Computed values

Formula, Case, Theory, Effective coordination number around Co, Average bond length of Co [Å], Effective coordination number around Hf, Average bond length of Hf [Å], Effective coordination number around Zr, Average bond length of Zr [Å]
cobalt-doped tetragonal Hf0.5Zr0.5O2 (space group P42/nmc) with Co on 3.12% of its cation sites and compensating vacancies on 1.56% of its O sites, "zero stress, one Zr16Hf15CoO63 special quasirandom structure (SQS)", r2SCAN+rVV10, 4.3, 2.048, 6.6, 2.134, 6.7, 2.154